Crystal	System	Functional	Remark	IR intensity per cell from the dynamic dipole normal to the surface [km/mol]
α-cristobalite SiO2(101) surface with 4.9 single silanol groups per nm²	band of the O-H stretch of weakly hydrogen-bonded OH bonded to Si (2 modes per cell) at the reacting site before the step O-H* + HfCp(NMe2)3 → O-Hf(C5H5)(NMe2)2* + HNMe2, supercell cross-section 1.6 nm²	rev-vdW-DF2	not checked against measurements	33
Si(001)-(2×1) slab with the remaining surface sites passivated by hydrogen	band of the bend of SiH bonded to Ge and two Si (2 modes per cell) at the reacting site after the step Si2H6(g) → Si2H5* + H* (at the two atoms of one dimer (bare Si and bare Ge)), supercell cross-section 2.4 nm²	DFT-PBEsol	not checked against measurements; the product may have lower forms	0.7
β-Si3N4(0001) with 6.0 NH2/nm² and 6.0 NH/nm²	band of the rock of CH3 bonded to Si (the 3rd highest in wavenumber of 4 such; one mode per cell) at the reacting site after the step N-H* + SiMe3(NMe2) → N-SiMe2(NMe2)* + CH4, supercell cross-section 1.5 nm²	r2SCAN+rVV10	not checked against measurements; the product may have lower forms	0.0
hydroxylated α-Al2O3(0001), with 15.3 bridging OH per nm²	band of the skeletal bend at CH bonded to two C and Hf (the lower in wavenumber of 2 such; one mode per cell) at the reacting site after the step O-H* + Hf(MeCp)2Me(OMe) → O-Hf(MeCp)2(OMe)* + CH4, 1.4 nm² cell	DFT-PBEsol	not checked against measurements; the product may have lower forms	1.2
AlN(10-10), with one NH2 on each top Al and one H on each top N	band of the Al-N stretch of NH2 bonded to Al and Hf (mixed with the motion of the slab's own bonds; one mode per cell) at the reacting site after the step N-H* + Hf(NMe2)4 → N-Hf(NMe2)3* + HNMe2, 0.9 nm² cell	r2SCAN+rVV10	not checked against measurements; noisy force constants; the product may have lower forms	19